Calculated properties

vdW-DF-cx predicts that AuRb₃CsICl₂ [Pm, monoclinic] has a volume of 41.8 Å³/atom.
BEEF-vdW predicts that Al₂NiPtIr₂ [P4mm, tetragonal] has a volume of 13.8 Å³/atom.
r²SCAN+rVV10 gives InVSbF₆ [P3, trigonal] a volume of 16.1 Å³/atom.
PBEsol+D3 predicts that H₃S₂ [P1, triclinic] (at a pressure of 1.5 GPa) has a volume of 11.7 Å³/atom.
GGA-PBEsol predicts that InHf₃B [Pm-3m, cubic] has a volume of 18.9 Å³/atom.
r²SCAN gives CsKH2S2 [Pm] (+2% biaxial strain in the (100) plane) a volume of 28.2 Å³/atom.
HSE gives Y₂C₃N₆ [C2/m, monoclinic] (ε_biax = +2.4% in the (001) plane) a volume of 13.3 Å³/atom.
GGA-PBEsol gives NiCuO₂ [C2/m, monoclinic] a volume of 9.3 Å³/atom.